Calculated properties

| compound | case | functional | remark | formation energy (q = -1) [eV] |
|---|---|---|---|---|
| O interstitial near the amorphous HfO2/amorphous InGaZn4O7 interface | 0.1 Å into a-HfO2 from interface 2, q = +2: 1 O neighbors, q = -2: 2 Hf + 1 In neighbors, EF = E_VBM(a-InGaZn4O7), O2 molecule reference | r²SCAN | one site in one model; the defect moves or rebonds away from this site; its depth differs with its charge; not checked against measurements | 1.92 |